In4Ga4Se3STe4, sheet | PBE (remark: doubtful: the cell and its end members may not have kept one structure) | E_mix (reference: InGaSeTe and InGaSTe sheets of the same type): -0.454 meV/atom